Computed values

According to MACE-MPA-0 (machine-learned potential), HfZrSiGeO8 [I-4m2] has a G_VRH of 84.60 GPa, an isotropic Young's modulus in the Voigt–Reuss–Hill (VRH) scheme of 222.2 GPa, a stiffness matrix element C11 of 340.7 GPa, a stiffness matrix element C12 of 70.28 GPa, a stiffness matrix element C13 of 139.9 GPa and a stiffness matrix element C33 of 443.7 GPa. According to PBE+D3(BJ), pentascandium octachloride [C2/m] has a volume per atom of 23.1 Å³/atom. According to MACE-MPA-0 (machine-learned potential), the (100) surface of Co6Pd [C2/m] (8.4 Å film) has a surface energy of 2.22 J/m2. At the PBE+D3 level, a (100) slab of SnCO4 [I-4] (9.7 Å thick film) (remark: doubtful: it includes the strain energy of another functional's geometry) shows a surface energy of -0.08 J/m2. At the PBEsol level, ordered Mg0.5Zn0.5 [Amm2] (remark: doubtful: the cell and its end members may not have kept one structure) shows a mixing enthalpy (reference states: Zn and Mg, both in space group P63/mmc) of -42.35 meV atom⁻¹. According to LDA, a 2D sheet of 1T-tin diselenide [P-3m1] (5-layer slab) has a VBM depth below vacuum of 6.03 eV. At the PBE+D3(BJ) level, a neutral Ga vacancy (site 4 of 4) in Ga4Te2SeS [P3m1] (32 atoms per supercell) (remark: doubtful) shows a total magnetic moment per cell of 0.168 μB and a maximum atom-resolved spin moment of 0.022 μB. According to PBEsol, TiNbGe2Si2 [C2] has a volume per atom of 14.9 Å³/atom. According to MACE-MPA-0 (machine-learned potential), a sheet of InGa7Se5S3 has a ΔE_f of -0.60 eV atom⁻¹. According to PBEsol, a 2D sheet of Zr8N8Cl6IBr has an orientationally averaged effective hole mass (harmonic average) of 0.441 mₑ and an enthalpy of mixing from the two-dimensional end members Zr4N4Cl3Br and Zr4N4Cl3I of the same structure type of 0.111 meV atom⁻¹. At the PBEsol level, a (11-20) slab of WMo2N3 [P-6m2] (7.1 Å thick film) shows an electronic density of states near the Fermi level (within about 0.2 eV) of 0.610 states/eV per atom. At the LDA level, B4Al4P6SbAs [Imm2] (remark: doubtful: it includes the strain energy of another functional's geometry) shows an energy relative to the composition-weighted average of B2Al2P3As and B2Al2P3Sb in their Amm2 forms of 2.807 meV atom⁻¹. Experimentally, Ta (Im-3m) has a work function of 4.15 eV (single crystal, (001) face). At the PBEsol level, a (001) slab of A15 tantalum (3.3 Å thick film) shows an electron work function of 4.35 eV. At the BLYP level, Sr2HfZrS4O2 [C2/m] (remark: doubtful: it includes the strain energy of another functional's geometry) shows an energy relative to the composition-weighted average of Sr2HfZrO6 and Sr2HfZrS6 in their I4/m forms of 18.77 meV atom⁻¹. At the LDA level, a neutral Nb vacancy in NbSiC2 [P63mc] (32-atom cell) shows an electronic density of states near the Fermi level (within about 0.4 eV) of 0.328 states/eV per atom. At the r²SCAN level, a (100) slab of ordered Ge0.75Si0.25 [C2/m] (H-passivated thin film, t = 19.5 Å) shows a surface energy referenced to the bulk and molecular H2 of 0.302 J/m2.